DFT results

| Crystal | Space group | Case | Method | Surface energy [J/m²] |
|---|---|---|---|---|
| BSbO$_4$ | I-4 | (100) face, 7.2 Å thick | MACE-MPA-0 (machine-learned potential) | 1.08 |
| MgPb2 | P-6m2 | (11-20) surface, 5.2 Å film | PET-OMAD-S (machine-learned potential) | 0.41 |
| rhombohedral Al4C3 | R-3m | (11-20) surface, 6.7 Å film | PBEsol | 1.96 |
| Y$_2$Sc$_3$N$_5$ | Immm | (010) face, 7.0 Å thick | PBEsol | 1.21 |